{"compound": "tetragonal BaO4W", "system": "cerium atom occupying a tungsten lattice site, 1 in every 4 substituted", "method": "HSE06", "substitution energy [eV]": 3.12}
{"compound": "cubic Fe4GaSc", "space_group": "F-43m", "system": "tungsten atom occupying a scandium lattice site, 1 in every 4 substituted", "method": "r2SCAN", "substitution energy [eV]": 1.54}
{"compound": "trigonal CMoN4Nb4", "space_group": "P3m1", "system": "vanadium atom occupying a niobium lattice site (site 2 of 4), 1 in every 16 substituted", "method": "r²SCAN+SOC", "remark": "doubtful: it includes the strain energy of another functional's geometry", "substitution energy [eV]": 0.35}
{"compound": "monoclinic S4Sc8Se3", "space_group": "C2/m", "system": "phosphorus atom occupying a sulfur lattice site (site 3 of 3), 1 in every 8 substituted", "method": "r2SCAN", "substitution energy [eV]": 0.55}
{"compound": "rhombohedral As4Se3", "space_group": "R-3m", "system": "silicon atom occupying an arsenic lattice site (3-fold site), 1 in every 28 substituted", "method": "rVV10", "substitution energy [eV]": 0.62}
{"compound": "monoclinic Ag3F7Si", "space_group": "Cm", "system": "antimony atom occupying a silicon lattice site, 1 in every 4 substituted", "method": "r2SCAN", "remark": "doubtful: it includes the strain energy of another functional's geometry", "substitution energy [eV]": 5.47}
{"compound": "orthorhombic CGe2Si5", "space_group": "Amm2", "system": "oxygen atom occupying a carbon lattice site, 1 in every 4 substituted", "method": "PBEsol", "substitution energy [eV]": -2.70}
{"compound": "rhombohedral As2CaTa", "space_group": "R-3m", "system": "strontium atom occupying a calcium lattice site, 1 in every 7 substituted", "method": "r2SCAN", "substitution energy [eV]": 0.24}
{"compound": "trigonal HfPd3SeTe7", "space_group": "P3m1", "system": "lead atom occupying a palladium lattice site (site 3 of 3), 1 in every 9 substituted", "method": "r²SCAN+rVV10", "substitution energy [eV]": 0.79}
{"compound": "rhombohedral As2BaLi4", "space_group": "R-3m", "system": "tellurium atom occupying an arsenic lattice site, 1 in every 14 substituted", "method": "SevenNet-l3i5 (machine-learned potential)", "substitution energy [eV]": -0.86}
{"compound": "A15 Mo3Al", "space_group": "Pm-3n", "system": "Sn substituting for Al, 1 in 8", "method": "LDA", "remark": "doubtful: it includes the strain energy of another functional's geometry", "substitution energy [eV]": 1.40}
{"compound": "tetragonal GeO8Zr3", "space_group": "I-42m", "system": "cobalt atom occupying a germanium lattice site, 1 in every 4 substituted", "method": "GAM", "remark": "doubtful: it includes the strain energy of another functional's geometry", "substitution energy [eV]": 4.18}